Within HSE06, with the vacuum from r2SCAN+rVV10, a (100) slab of UO₂(SeO₃) in P2₁/m, No. 11 is found to have an ionisation potential at the HSE06 level of 7.99 eV and an EA (HSE06, most stable surface) of 3.86 eV. 10^20.4 cm⁻³ Ta-doped WS₂ from growth at 600 °C and anion share 0.3 was studied in r2SCAN, where its log10 of the p-type carrier density in 1/cm³ equals 20.40 and its supersaturation (μ − μ_sat) equals -0.0164 eV. A (001) slab of Ba₂TaMo₃P₄ (barium tantalum molybdenum phosphide) in P4₂/mcm, No. 132 was studied in PBE, where its E_surf equals 0.59 J m⁻². Within r2SCAN+rVV10, La₂BiO₂ (lanthanum bismuth oxide) in I4/mmm, No. 139 is found to have a magnetic moment per atom of 0.00 μB/atom.